Task: estimate the PBE+D3(BJ) result for HfZrSeTe3 (P3m1) (periodic 2/2 multilayer).
Answer: ΔE_f -0.97 eV atom⁻¹

Q: What does PBE+D3(BJ) give for Mo4S3Se4Te (P3m1)?
A: The ΔE_f is -0.73 eV atom⁻¹.

Q: What does PBEsol give for the tantalum niobium nitride TaNbN2 (P-6m2)?
A: The ΔE_f is -1.37 eV atom⁻¹.

Task: estimate the PBE result for Pt6SbAs (P4/nmm) (2 + 2 superlattice).
Answer: ΔE_f -0.11 eV atom⁻¹

Q: What does r2SCAN give for NaLiSb2Se4 (P21/m) (2 + 2 superlattice)?
A: The ΔE_f is -0.70 eV atom⁻¹.

Task: estimate the MACE-MPA-0+D3(BJ) (machine-learned potential) result for a sheet of InSe.
Answer: ΔE_f -0.44 eV atom⁻¹

Task: estimate the LDA result for the Co-Pd-Pt-Ni compound Co2PdPtNi2 (P3m1) (periodic 2/2 multilayer) (remark: doubtful: it includes the strain energy of another functional's geometry).
Answer: ΔE_f 0.08 eV atom⁻¹

Task: estimate the PET-OMat-S (machine-learned potential) result for Ga2Al2Se3S3 (P1) (periodic 2/2 multilayer).
Answer: ΔE_f -0.78 eV atom⁻¹

Q: What does MS2 give for AlInGaP2As (Pmm2) (2 + 2 superlattice)?
A: The ΔE_f is -0.43 eV atom⁻¹.

Q: What does PBEsol give for KLaHfSnO6 (P4mm) (periodic 1/1 multilayer)?
A: The ΔE_f is -2.83 eV atom⁻¹.

Q: What does r2SCAN give for the gold copper tin antimonide Au3CuSn2Sb2 (P2/m) (periodic 1/1 multilayer)?
A: The ΔE_f is -0.05 eV atom⁻¹.

Q: What does PBE give for the Hf-Zr-V-Re compound HfZrV2Re2 (Pmma) (periodic 2/2 multilayer) (remark: doubtful: it includes the strain energy of another functional's geometry)?
A: The ΔE_f is -0.38 eV atom⁻¹.

Task: estimate the PBE result for the Nb-Al compound NbAl5 (P6_322) (remark: doubtful: it includes the strain energy of another functional's geometry).
Answer: ΔE_f -0.21 eV atom⁻¹

Task: estimate the PBE result for Ga3SbPAs (Pmm2) (periodic 1/1 multilayer).
Answer: ΔE_f -0.27 eV atom⁻¹

Task: estimate the SCAN result for Sn2Pb2Se2TeS (P4/mmm) (1 + 1 superlattice) (remark: doubtful: it includes the strain energy of another functional's geometry).
Answer: ΔE_f -0.40 eV atom⁻¹

Task: estimate the r2SCAN result for Pb3CdTe2Se2 (Cm) (periodic 1/1 multilayer).
Answer: ΔE_f -0.56 eV atom⁻¹

Task: estimate the PBEsol result for TaNbCS (Imm2) (remark: doubtful: it includes the strain energy of another functional's geometry).
Answer: ΔE_f -0.82 eV atom⁻¹

Task: estimate the LDA result for the scandium tantalum niobium oxide Sc2TaNbO8 (P-1) (periodic 2/2 multilayer).
Answer: ΔE_f -3.54 eV atom⁻¹

Task: estimate the SevenNet-0 (machine-learned potential) result for Pb2GeSi (P-4m2).
Answer: ΔE_f 0.46 eV atom⁻¹

Q: What does LDA give for Co2Ni2GeSi3 (Pm)?
A: The ΔE_f is -0.57 eV atom⁻¹.

Task: estimate the optB88-vdW result for Hf2SO (P-6m2).
Answer: ΔE_f -2.00 eV atom⁻¹

Q: What does PBEsol give for Zr2TaNbN4 (P21/m) (2 + 2 superlattice)?
A: The ΔE_f is -1.61 eV atom⁻¹.

Q: What does r2SCAN+SOC give for the La-Th-Zn compound LaThZn4 (Pmmm) (periodic 1/1 multilayer) (remark: doubtful: it includes the strain energy of another functional's geometry)?
A: The ΔE_f is -0.34 eV atom⁻¹.

Task: estimate the optB88-vdW result for CoNiGeSi (Pmm2) (remark: doubtful: it includes the strain energy of another functional's geometry).
Answer: ΔE_f -0.14 eV atom⁻¹